Relaxed structures from a DFT study of the reaction Rh(CH2CHCH2)(CO)2* → Rh(CH2CHCH)(CO)2* + H* on Si-terminated MnP-type RhSi(011) (axes b < a < c) precovered with 7.6 Cl per nm²

They can include metastable forms and reference structures, such as a clean host or a free molecule. Learned potentials proposed many of the starting structures, and made any amorphous part.

A slab (Cl12Rh48Si48), relaxed in rev-vdW-DF2 with the first 48 atoms held:
108
Lattice="13.2151 0 0 -5.5688 11.9845 0 0 0 25" pbc="T T F"
Si 12.645 1.027 6
Si 5.431 1.414 6
Si 7.949 4.023 6
Si 0.735 4.41 6
Si 3.253 7.019 6
Si 9.255 7.406 6
Si -1.443 10.016 6
Si 4.559 10.403 6
Rh 10.353 0.718 6.726
Rh 1.421 2.201 6.726
Rh 5.657 3.714 6.726
Rh 9.94 5.197 6.726
Rh 0.961 6.71 6.726
Rh 5.244 8.194 6.726
Rh -3.735 9.707 6.726
Rh 0.548 11.19 6.726
Rh 3.475 0.243 6.992
Rh 7.711 1.756 6.992
Rh -1.221 3.239 6.992
Rh 3.015 4.752 6.992
Rh 7.298 6.235 6.992
Rh -1.681 7.748 6.992
Rh 2.602 9.231 6.992
Rh 6.838 10.744 6.992
Si 3.701 2.543 7.718
Si 9.702 2.93 7.718
Si -0.995 5.539 7.718
Si 5.006 5.926 7.718
Si 7.524 8.535 7.718
Si 0.31 8.922 7.718
Si 2.828 11.531 7.718
Si -4.386 11.918 7.718
Si 0.161 2.173 8.795
Si 6.162 2.559 8.795
Si 8.68 5.169 8.795
Si 1.466 5.556 8.795
Si 3.984 8.165 8.795
Si -3.23 8.552 8.795
Si -0.712 11.161 8.795
Si 5.289 11.548 8.795
Rh 6.848 0.35 9.521
Rh 11.084 1.863 9.521
Rh 2.152 3.346 9.521
Rh 6.388 4.859 9.521
Rh -2.544 6.343 9.521
Rh 1.692 7.856 9.521
Rh 5.975 9.339 9.521
Rh -3.004 10.852 9.521
Rh 3.746 5.934 9.73
Rh 8.072 7.411 9.748
Rh 3.375 10.405 9.734
Rh 4.24 1.403 9.8
Rh 8.44 2.921 9.758
Rh -0.481 4.385 9.756
Rh -0.947 8.929 9.796
Rh 7.576 11.922 9.791
Si 9.109 0.722 10.498
Si 1.962 1.065 10.495
Si 4.435 3.738 10.479
Si 10.468 4.057 10.517
Si -0.286 6.714 10.52
Si 5.785 7.054 10.484
Si 8.23 9.707 10.518
Si 1.088 10.062 10.483
Si 5.66 0.391 11.612
Si 11.641 0.806 11.6
Si 0.95 3.496 11.606
Si 6.983 3.839 11.646
Si 4.753 9.361 11.648
Si -2.451 9.812 11.61
Si 9.462 6.407 11.655
Si 2.261 6.799 11.709
Rh 3.028 4.571 12.216
Rh 7.147 6.142 12.216
Rh 2.431 9.137 12.181
Rh 7.658 1.59 12.266
Rh -1.318 3.112 12.316
Rh -1.753 7.602 12.333
Rh 6.748 10.566 12.284
Rh 3.35 0.109 12.363
Rh 4.534 7.128 12.435
Rh 0.686 1.137 12.45
Rh 5.037 2.599 12.472
Rh 9.255 4.146 12.469
Rh 0.283 5.631 12.463
Rh 8.823 8.626 12.511
Rh -0.166 10.149 12.511
Rh 4.133 11.591 12.473
Si 2.732 2.365 13.016
Si 9.854 1.947 13.292
Si 5.223 4.964 13.288
Si -1.972 5.272 13.318
Si 0.569 7.941 13.296
Si 6.573 8.195 13.337
Si -4.286 10.959 13.348
Si 1.937 11.172 13.36
Cl 6.441 1.981 14.376
Cl -0.297 2.257 14.411
Cl -2.99 7.988 14.416
Cl 5.514 10.961 14.381
Cl -1.314 11.107 14.431
Cl 0.856 7.682 15.328
Cl 9.749 2.028 15.351
Cl 5.146 4.947 15.357
Cl -1.848 5.171 15.381
Cl 6.551 8.11 15.401
Cl -4.386 11.027 15.413
Cl 2.007 11.086 15.42
